1. I41md NbP(103) on R-3m Bi2Te2Se(0001): r2SCAN+rVV10 (remark: this method failed a lab check: work of separation) work per unit area to separate the interface into two free surfaces 0.49 J/m²
2. I4/mmm VNi3(112) on P63/mmc BN(0001): r2SCAN+rVV10 (remark: this method failed a lab check: work of separation) work per unit area to separate the interface into two free surfaces 1.09 J/m²